Computed values

[HSEsol] (0 1 0) InGa2AsSb2 surface [No. 8], 8.6-Å-thick slab: conduction band minimum below the vacuum level = 3.69 eV
[r2SCAN+SOC] TiTa2WN4 [No. 156]: N(E) within ~0.4 eV of EF = 0.239 states/eV per atom